{"formula": "interstitial-type O defect near the boundary of non-crystalline HfO2 on non-crystalline InGaZn4O7", "case": "amorphous InGaZn4O7 layer, 1.0 Å away from interface 2, bonded to 2 oxygen when the charge is +2, and to 2 hafnium and 1 zinc when it is -2", "xc": "r2SCAN", "remark": "one site in one model; the glass itself may hold the carrier; includes a wider rearrangement of the stack; the defect moves or rebonds away from this site; not converged with the cell's size; its depth differs with its charge; the same calculation in HSE06 missed its lab check", "trap energy E_T − E_V for the 0/-2 transition, with respect to the a-InGaZn4O7 valence band [eV]": 1.08}